First-principles data

At the spin-polarised G₀W₀@HSE06 level, CrAsO₄ in I4₁md (start: HSE06) shows a margin from the conduction edge up to the lowest empty d level by G0W0 from HSE06 of 2.34 eV.

At the spin-polarised G₀W₀@HSE06 level, VZnF₄ in I4₁md (start: HSE06) shows a margin from the conduction edge up to the lowest empty d level by G0W0 from HSE06 of 2.70 eV.

At the spin-polarised G₀W₀@HSE06 level, CrCoF₆ in P1̄ (start: HSE06) shows a margin from the conduction edge up to the lowest empty d level by G0W0 from HSE06 of 0.00 eV.

At the spin-polarised G₀W₀@HSE06 level, Fe₂CoSiO₆ in R3 (start: HSE06) shows a margin from the conduction edge up to the lowest empty d level by G0W0 from HSE06 of 0.00 eV.

According to spin-polarised G₀W₀@HSE06, beta-MnO2 in P42/mnm has a margin from the conduction edge up to the lowest empty d level by G0W0 from HSE06 of 0.00 eV.

At the spin-polarised G₀W₀@HSE06 level, rock salt CoO in Fm3̄m shows a margin from the conduction edge up to the lowest empty d level by G0W0 from HSE06 of 0.69 eV.

According to spin-polarised G₀W₀@HSE06, perovskite NiKF₃ has a margin from the conduction edge up to the lowest empty d level by G0W0 from HSE06 of 0.00 eV.

At the spin-polarised G₀W₀@HSE06 level, RuV(BO3)2 in R-3 (start: HSE06) shows a margin from the conduction edge up to the lowest empty d level by G0W0 from HSE06 of 0.00 eV.